Simulation summary

revTPSS predicts that the V(In)[0] defect in In₂PtLi (space group Fm3̄m) (supercell of 32 atoms) has a density of electronic states g(E) within roughly 0.4 eV on either side of the Fermi level of 0.287 states/eV per atom.